Computed values

compound  system  theory  remark  result
amorphous InGaZnO_x (In/Ga/Zn molar ratio 1/4/1)  O atom (bonded to 2 Ga and 1 Zn; to 3 Ga without the defect; 3.90 Å from the defect) at interstitial H (charge +1; as a hydroxyl; nearest metals Zn at 2.5 Å, Ga at 2.6 Å, In at 2.6 Å, Ga at 2.8 Å and Ga at 2.8 Å)  LAK on r2SCAN geometries  such values missed their lab check; a learned potential made the glass; includes a lasting rearrangement of the glass  ¹⁷O C_Q 4.83 MHz
indium gallium oxide (amorphous, 2 In per 1 Ga)  O atom (bonded to 2 In and 1 Ga; 2.65 Å from the defect) at interstitial H (charge -1; as H on metal; nearest metals Ga at 1.5 Å, In at 2.5 Å, Ga at 2.6 Å, Ga at 3.1 Å and In at 3.4 Å)  r²SCAN  such values missed their lab check; a learned potential made the glass; usually not the lowest form at this charge; includes a lasting rearrangement of the glass  ¹⁷O C_Q 5.34 MHz; EFG asymmetry parameter η 0.47
amorphous Ga-Zn oxide (Ga:Zn = 1:2)  O atom (bonded to 2 Ga and 2 Zn at 1.84 to 2.11 Å), defect-free, quenched sample 5  LAK on r2SCAN geometries  such values missed their lab check; a learned potential made the glass  ¹⁷O C_Q 1.80 MHz
amorphous InGaZnO_x (In/Ga/Zn molar ratio 1/1/2)  O atom (bonded to 1 Ga and 3 Zn at 1.85 to 2.34 Å), undefected host, quenched structure no. 7  LAK on r2SCAN geometries  such values missed their lab check; a learned potential made the glass  ¹⁷O C_Q 2.99 MHz
amorphous In-Ga-Zn oxide (In:Ga:Zn = 1:3:6)  O atom (bonded to 3 Ga; 3.90 Å from the defect) at interstitial H (charge +1; as a hydroxyl; nearest metals Zn at 2.3 Å, Zn at 2.4 Å, Zn at 2.5 Å, Ga at 2.8 Å and Zn at 2.8 Å)  LAK on r2SCAN geometries  such values missed their lab check; a learned potential made the glass  ¹⁷O C_Q 4.15 MHz
indium zinc oxide (amorphous, 1 In per 3 Zn)  O atom (bonded to 1 In and 3 Zn; 2.78 Å from the defect) at an O vacancy (charge 0; the missing O was bonded to 1 In and 3 Zn; nearest metals Zn at 1.5 Å, Zn at 1.5 Å, In at 2.1 Å, Zn at 2.5 Å and Zn at 3.0 Å)  LAK on r2SCAN geometries  such values missed their lab check; a learned potential made the glass; it may ionize in a larger cell  ¹⁷O C_Q -3.09 MHz
indium zinc oxide (amorphous, 1 In per 2 Zn)  O atom (bonded to 2 In and 2 Zn; 3.74 Å from the defect) at an O vacancy holding two H (charge +2; as one H on metal and a hydroxyl; the missing O was bonded to 1 In and 3 Zn; nearest metals Zn at 1.9 Å, Zn at 2.0 Å, In at 2.2 Å, Zn at 2.2 Å and Zn at 2.8 Å)  HSE06 on r2SCAN geometries  such values missed their lab check; a learned potential made the glass  ¹⁷O C_Q -2.16 MHz
gallium zinc oxide (amorphous, 1 Ga per 1 Zn)  O atom (bonded to 1 Ga and 2 Zn; 1.73 Å from the defect) at interstitial H (charge +1; as a hydroxyl; nearest metals Ga at 2.4 Å, Ga at 2.5 Å, Zn at 2.8 Å, Zn at 2.8 Å and Ga at 3.0 Å)  HSE06 on r2SCAN geometries  such values missed their lab check; a learned potential made the glass  ¹⁷O C_Q 2.83 MHz
amorphous InGaZnO_x (In/Ga/Zn molar ratio 3/2/1)  O atom (bonded to 1 In and 2 Ga; 2.80 Å from the defect) at an O vacancy holding two H (charge +2; as one H on metal and a hydroxyl; the missing O was bonded to 3 In and 1 Ga; nearest metals In at 2.1 Å, In at 2.2 Å, Ga at 2.4 Å, In at 2.4 Å and Ga at 3.7 Å)  LAK on r2SCAN geometries  such values missed their lab check; a learned potential made the glass  ¹⁷O C_Q 3.76 MHz
indium gallium oxide (amorphous, 1 In per 1 Ga)  O atom (of a hydroxyl; neighbours In at 2.11 Å (which has 5 O), In at 2.12 Å (6 O); H at 0.973 Å; 0.97 Å from the defect) at interstitial H (charge +1; as a hydroxyl; nearest metals In at 2.7 Å, In at 2.7 Å, In at 2.8 Å, Ga at 3.0 Å and Ga at 3.4 Å)  HSE06 on r2SCAN geometries  such values missed their lab check; a learned potential made the glass; the sign means little, as η is near 1  ¹⁷O C_Q -5.69 MHz; EFG asymmetry parameter η 0.96
indium zinc oxide (amorphous, 2 In per 1 Zn)  O atom (bonded to 2 In and 1 Zn; 3.88 Å from the defect) at interstitial H (charge -1; as a hydroxyl; nearest metals In at 2.4 Å, In at 2.6 Å, Zn at 2.7 Å, Zn at 2.7 Å and In at 2.8 Å)  LAK on r2SCAN geometries  such values missed their lab check; a learned potential made the glass; it may ionize in a larger cell; metals trap two of the electrons, and in HSE06 such forms are almost never as stable as charge +1; the sign means little, as η is near 1  ¹⁷O C_Q 3.81 MHz
amorphous InGaZnO_x (In/Ga/Zn molar ratio 2/1/3)  O atom (bonded to 1 In, 1 Ga and 1 Zn; to 2 In, 1 Ga and 1 Zn without the defect; 2.51 Å from the defect) at an O vacancy (charge +2; the missing O was bonded to 1 Ga and 3 Zn; nearest metals Zn at 2.2 Å, Ga at 2.2 Å, Zn at 2.2 Å, Zn at 2.6 Å and Ga at 3.2 Å)  LAK on r2SCAN geometries  such values missed their lab check; a learned potential made the glass; includes a lasting rearrangement of the glass  ¹⁷O C_Q -2.99 MHz
gallium zinc oxide (amorphous, 2 Ga per 1 Zn)  O atom (bonded to 2 Ga and 1 Zn; 3.48 Å from the defect) at an O vacancy (charge 0; the missing O was bonded to 2 Ga and 2 Zn; nearest metals Zn at 1.6 Å, Zn at 1.6 Å, Ga at 1.9 Å, Ga at 2.5 Å and Ga at 3.5 Å)  HSE06 on r2SCAN geometries  such values missed their lab check; a learned potential made the glass  ¹⁷O C_Q 5.34 MHz
reduced-density amorphous InGaZnO4 (ρ = 5.24 g cm⁻³)  O atom (bonded to 1 In and 2 Ga; 2.51 Å from the defect) at an O vacancy holding one H (charge -1; as H on metal; the missing O was bonded to 1 In, 1 Ga and 1 Zn; nearest metals Ga at 1.5 Å, Zn at 1.7 Å, In at 2.3 Å, Zn at 3.0 Å and Zn at 3.3 Å)  LAK on r2SCAN geometries  such values missed their lab check; a learned potential made the glass; it may ionize in a larger cell; metals trap two of the electrons, and in HSE06 such forms are almost never as stable as charge +1  ¹⁷O C_Q 5.68 MHz
indium gallium oxide (amorphous, 1 In per 2 Ga)  O atom (bonded to 1 In and 2 Ga; 3.01 Å from the defect) at an O vacancy (charge 0; the missing O was bonded to 1 In and 2 Ga; nearest metals In at 1.7 Å, Ga at 1.8 Å, Ga at 2.8 Å, Ga at 3.1 Å and In at 3.3 Å)  LAK on r2SCAN geometries  such values missed their lab check; a learned potential made the glass; includes a lasting rearrangement of the glass  ¹⁷O C_Q 5.40 MHz
glassy Ga2O3  O atom (bonded to 3 Ga; 2.91 Å from the defect) at an O vacancy (charge 0; the missing O was bonded to 3 Ga; nearest metals Ga at 1.6 Å, Ga at 1.7 Å, Ga at 1.8 Å, Ga at 3.2 Å and Ga at 3.4 Å)  LAK on r2SCAN geometries  such values missed their lab check; a learned potential made the glass  ¹⁷O C_Q 5.29 MHz
glassy In2O3  O atom (bonded to 4 In at 2.14 to 2.32 Å), undefected host, quenched structure no. 5  r2SCAN with semicore states  such values missed their lab check; a learned potential made the glass  ¹⁷O C_Q -2.51 MHz
indium zinc oxide (amorphous, 5 In per 1 Zn)  O atom (bonded to 1 In and 3 Zn; 3.86 Å from the defect) at interstitial H (charge -1; as a hydroxyl; nearest metals Zn at 2.5 Å, Zn at 2.7 Å, In at 2.8 Å, In at 2.8 Å and In at 2.9 Å)  r²SCAN  such values missed their lab check; a learned potential made the glass; it may ionize in a larger cell; metals trap two of the electrons, and in HSE06 such forms are almost never as stable as charge +1  ¹⁷O C_Q -2.89 MHz; EFG asymmetry parameter η 0.64
amorphous InGaZnO_x (In/Ga/Zn molar ratio 2/1/2)  O atom (bonded to 2 Ga and 1 Zn; 2.69 Å from the defect) at an O vacancy holding two H (charge 0; as two H on metals; the missing O was bonded to 1 In, 1 Ga and 1 Zn; nearest metals Ga at 1.7 Å, Zn at 2.1 Å, In at 2.2 Å, Zn at 3.4 Å and Ga at 3.5 Å)  r²SCAN  such values missed their lab check; a learned potential made the glass  ¹⁷O C_Q 3.01 MHz; EFG asymmetry parameter η 0.42
amorphous In-Ga oxide (In:Ga = 1:5)  O atom (bonded to 1 In and 2 Ga; 3.20 Å from the defect) at interstitial H (charge -1; as H on metal; nearest metals Ga at 1.6 Å, Ga at 2.3 Å, Ga at 2.4 Å, Ga at 2.8 Å and Ga at 3.0 Å)  r²SCAN  such values missed their lab check; a learned potential made the glass; usually not the lowest form at this charge  ¹⁷O C_Q 5.59 MHz; EFG asymmetry parameter η 0.75
indium gallium oxide (amorphous, 3 In per 1 Ga)  O atom (bonded to 4 In; 3.29 Å from the defect) at an O vacancy holding one H (charge +1; as H on metal; the missing O was bonded to 4 In; nearest metals In at 2.2 Å, In at 2.3 Å, In at 2.3 Å, In at 2.4 Å and In at 3.6 Å)  r²SCAN  such values missed their lab check; a learned potential made the glass  ¹⁷O C_Q -2.76 MHz; EFG asymmetry parameter η 0.26
amorphous InGaZnO_x (In/Ga/Zn molar ratio 3/1/2)  O atom (bonded to 2 In, 1 Ga and 1 Zn; to 1 In, 1 Ga and 1 Zn without the defect; 2.54 Å from the defect) at an O vacancy holding two H (charge 0; as two H on metals; the missing O was bonded to 1 In and 2 Zn; nearest metals Zn at 2.0 Å, In at 2.0 Å, Zn at 2.3 Å, In at 3.2 Å and Ga at 3.5 Å)  LAK on r2SCAN geometries  such values missed their lab check; a learned potential made the glass  ¹⁷O C_Q 3.46 MHz
amorphous InGaZnO_x (In/Ga/Zn molar ratio 1/1/4)  O atom (bonded to 1 In, 1 Ga and 3 Zn; to 1 In, 1 Ga and 2 Zn without the defect; 3.49 Å from the defect) at interstitial H (charge +1; as a hydroxyl; nearest metals Zn at 2.4 Å, Zn at 2.4 Å, Zn at 2.5 Å, Zn at 2.7 Å and In at 2.7 Å)  HSE06 on r2SCAN geometries  such values missed their lab check; a learned potential made the glass  ¹⁷O C_Q 1.57 MHz
indium zinc oxide (amorphous, 1 In per 1 Zn)  O atom (bonded to 3 In; 3.56 Å from the defect) at an O vacancy (charge 0; the missing O was bonded to 3 In and 1 Zn; nearest metals Zn at 1.6 Å, In at 2.0 Å, In at 2.0 Å, In at 2.9 Å and In at 3.1 Å)  r²SCAN  such values missed their lab check; a learned potential made the glass  ¹⁷O C_Q 5.65 MHz; EFG asymmetry parameter η 0.46